Calculated properties

* clean Si(001)-2×1, reaction C2H2(g) → C2H2* (addition to dangling bonds; one C atom bonds to each site) at the two atoms of one dimer (bare Si and bare Si), 2.36 nm² cell: r2SCAN+rVV10 interatomic distance of the shorter of the two new C-Si bonds after the reaction 1.89 Å, bond length d_C–Si in the reaction product (longer of two new bonds) 1.90 Å
* stepped 4H-SiC(0001̄) surface with bilayer steps, H-terminated except at the reaction site, reaction C3H8(g) → CH(CH3)2* + H* (dissociative adsorption; CH(CH3)2 goes to the Si atom and H to the C atom) at an atom of a step's edge and a top atom bonded to it (bare Si and bare C), surface cell area 2.62 nm²: r2SCAN+rVV10 C-Si internuclear distance across the new bond in the optimized product structure 1.95 Å, H-C internuclear distance across the new bond in the optimized product structure 1.10 Å
* crystalline SiO₂ in the α-cristobalite form, (101) face, with 4.9 F atoms/nm², ligand transfer F* + Ga(CH3)3 → CH3* + GaF(CH3)2, which hands CH3 to a top Si atom (originally bonded to 3 O and 1 F), surface unit cell of 1.63 nm²: r2SCAN+rVV10 equilibrium length of the newly formed C-Si bond in the optimized product structure 1.83 Å